formula	system	theory	e²qQ/h of ²⁷Al [MHz]	spin density integrated over the atom's Voronoi cell [electrons]
wurtzite aluminum nitride	Al-site Li neighboring the N vacancy, charge 0, spin 1/2, about Cs symmetry, nucleus: Al with 4 N at 1.86 to 1.91 Å, 3.0 Å from the atom with the most spin, mean of 2 alike	PBEsol on HSE06 geometries	-3.23	0.005